chalcopyrite AlAgSe2, -1% uniaxial deformation along [001] / GLLB-SC / computed band gap: 2.58 eV [experiment: unstrained AlAgSe2 (chalcopyrite, I-42d): band gap = 2.55 eV]
tetragonal SnSi5C6 in P-4m2, no. 115 / HLE17 / computed band gap: 1.84 eV
trigonal Mo3NbSe6Te2 in P3m1, no. 156, under biaxial strain of -0.8% in the (0001) plane / v2-sregTM / computed band gap: 0.00 eV
monoclinic W2La8Te4SeS in C2/m, no. 12 / HSE / computed band gap: 0.00 eV
orthorhombic AgCuMgI4 in Aem2, no. 39 / DD-r2SCANH / computed band gap: 4.01 eV
scheelite-type HfGeO4, [110], [001] shear strain component = +4.5% / HSE / computed band gap: 6.23 eV
MgCd2Zn2O5 in C222 / r²SCAN / computed band gap: 0.93 eV
Ti2FeNi9 in P4/mmm / HISS / computed band gap: 0.00 eV
tetragonal Ru5ZrSi4 in P4/mmm, no. 123, [001], [100] shear strain component = +1.12% / HSE / computed band gap: 0.00 eV
monoclinic C8H10N2O3 in Cc, no. 9, pressure: 2 GPa / DD-r2SCANH / computed band gap: 4.77 eV
delafossite InAgO2 in R-3m, no. 166, under biaxial strain of -2% in the (11-20) plane / HSE / computed band gap: 1.70 eV [experiment: unstrained InAgO2 (α, delafossite, R-3m): band gap = 1.9 eV]
hexagonal Ti2Ba3O3S4 in P6_3, no. 173 / GGA-PBEsol / computed band gap: 1.12 eV
rhombohedral TiZrSe2H2Br2 in R3m, no. 160 / HSE06+D3 / computed band gap: 1.98 eV
orthorhombic Sn4Ag in Ccce, no. 68 / HSE / computed band gap: 0.00 eV
tetragonal Co8Fe in I4/mmm, no. 139 / r²SCAN / computed band gap: 0.00 eV
triclinic C16H8N2 in P-1, no. 2, pressure: 4 GPa / HSE06+D3 / computed band gap: 1.78 eV